Computed values

compound; space group; case; functional; remark; result
Au; Fm-3m; (111) surface plane, 7.1 Å slab; WC; doubtful; density of states within about 0.2 eV of the Fermi level 0.312 states/eV per atom
MgCo2; P63/mmc; (10-10) surface plane, 4.1 Å slab; PBEsol; -; "density of states within about 0.2 eV of the Fermi level 1.555 states/eV per atom; spin polarisation near the Fermi level -66.78 %; largest spin moment on one atom 1.645 μB"
Fe3CoPdNi; Amm2; (010) surface, 7.1 Å film; LDA; -; "density of states within about 0.2 eV of the Fermi level 1.076 states/eV per atom; spin polarisation near the Fermi level -62.98 %; largest spin moment on one atom 2.864 μB"
RhCuAl4; I422; -; PBE; -; density of states within about 0.2 eV of the Fermi level 0.378 states/eV per atom
B2 NiMn; Pm-3m; (110) surface plane, 4.1 Å slab; vdW-DF-cx; -; "density of states within about 0.2 eV of the Fermi level 0.652 states/eV per atom; spin polarisation near the Fermi level -19.45 %; largest spin moment on one atom 3.722 μB"
TaW2Mo; Cmm2; (010) surface, 4.5 Å film; LDA; -; density of states within about 0.2 eV of the Fermi level 1.014 states/eV per atom
CaAl2Si2; P-3m1; -; LDA; -; density of states within about 0.2 eV of the Fermi level 0.134 states/eV per atom
CoB; Pnma; (001) surface plane, 3.9 Å slab; PBEsol; -; density of states within about 0.2 eV of the Fermi level 1.187 states/eV per atom
MoReS4; Cm; 2D slab, 2 layers thick; LDA; -; density of states within about 0.2 eV of the Fermi level 0.457 states/eV per atom
PdNiIn3; P3m1; (11-20) surface plane, 6.7 Å slab; r²SCAN; -; density of states within about 0.2 eV of the Fermi level 0.457 states/eV per atom
TiCo; Pm-3m; (110) surface plane, 4.2 Å slab; PBEsol; doubtful; density of states within about 0.2 eV of the Fermi level 0.899 states/eV per atom
Hf4AgCu; C2/m; (100) surface plane, 5.7 Å slab; PBEsol; -; density of states within about 0.2 eV of the Fermi level 2.395 states/eV per atom
RuB2; Pmmn; (100) surface, 5.7 Å film; PBEsol; -; density of states within about 0.2 eV of the Fermi level 0.362 states/eV per atom
SnSi2CGe2; I-4m2; (100) surface, 7.3 Å film; PBEsol; doubtful; density of states within about 0.2 eV of the Fermi level 0.371 states/eV per atom
NbMo2; P-3m1; (10-10) surface plane, 15.5 Å slab; r²SCAN; -; density of states within about 0.2 eV of the Fermi level 0.672 states/eV per atom
HfTiN; Pmn21; (100) surface plane, 7.8 Å slab; PBEsol; -; density of states within about 0.2 eV of the Fermi level 0.816 states/eV per atom
YSc2N3; P-3m1; (10-10) surface plane, 5.6 Å slab; PBE; -; density of states within about 0.2 eV of the Fermi level 0.464 states/eV per atom
epsilon-Ti2N; P42/mnm; (001) surface, 4.5 Å film; revPBE; -; density of states within about 0.2 eV of the Fermi level 1.066 states/eV per atom
HfC; -; thin (001)-oriented layer, thickness ~12 Å, V replacing the outermost Hf atoms; PBE; doubtful; density of states within about 0.2 eV of the Fermi level 0.258 states/eV per atom
B1 AlAs; -; -; PBE+D3(BJ); -; "density of states within about 0.2 eV of the Fermi level 0.402 states/eV per atom; mean Fermi velocity 7.444 10⁵ m/s"
AgCuIn6; C2/m; -; PBEsol; -; density of states within about 0.2 eV of the Fermi level 0.368 states/eV per atom
Zn; -; (10-10) film, about 12 Å thick, with Ag for the outermost Zn; PBE; -; density of states within about 0.2 eV of the Fermi level 0.290 states/eV per atom
CaF2-type CoSi2; -; (111) surface plane, 9.3 Å slab; PBEsol; -; density of states within about 0.2 eV of the Fermi level 0.716 states/eV per atom
Mn2CuSn; Ama2; (100) surface plane, 4.3 Å slab; PBEsol; -; "density of states within about 0.2 eV of the Fermi level 1.083 states/eV per atom; spin polarisation near the Fermi level -45.07 %; largest spin moment on one atom 3.274 μB"
PdIn2; I4/mmm; (010) surface, 5.5 Å film; r²SCAN; doubtful; density of states within about 0.2 eV of the Fermi level 0.395 states/eV per atom
TiCoSi4; Amm2; (010) surface plane, 6.9 Å slab; PBEsol; -; density of states within about 0.2 eV of the Fermi level 0.419 states/eV per atom
Au9HgSn2; C2; (100) surface plane, 4.4 Å slab; r²SCAN; doubtful; density of states within about 0.2 eV of the Fermi level 0.249 states/eV per atom
MoP2; C2/m; -; r²SCAN; -; density of states within about 0.2 eV of the Fermi level 0.203 states/eV per atom
WGeSi; I4mm; (100) surface plane, 9.8 Å slab; PBEsol; -; density of states within about 0.2 eV of the Fermi level 0.554 states/eV per atom
Pt2SSe2Te; P3m1; -; PW91; -; density of states within about 0.2 eV of the Fermi level 0.316 states/eV per atom
CeIr2P2; P4/nmm; -; rSCAN; -; density of states within about 0.2 eV of the Fermi level 0.598 states/eV per atom
Sn3Ge2; P4/mbm; -; PBE; -; density of states within about 0.2 eV of the Fermi level 0.491 states/eV per atom